Simulation summary

Q: What does HSE06+D3(BJ) give for Hf2TaS5Te (Cm)?
A: The theoretical band gap is 0.00 eV.